{"compound": "ordered ScIn0.5Ga0.5O3", "space_group": "P-3m1", "method": "DFT-PBEsol", "lowest optical phonon at the zone centre (negative if imaginary) [cm⁻¹]": 68.93, "mean electronic relative permittivity": 4.783, "long-wavelength refractive index (mean over directions)": 2.187, "birefringence (extraordinary less ordinary index)": -0.047}
{"compound": "rhombohedral LaCrO3", "system": "Ni incorporated on the Cr sublattice (Ni_{Cr}), 1 in every 6 substituted", "method": "DFT-PBE", "lattice constant a [Å]": 5.561, "lattice constant c [Å]": 13.32, "mean distance from the doped site to its 6 nearest neighbours [Å]": 2.055, "change in volume per atom [%]": 0.056}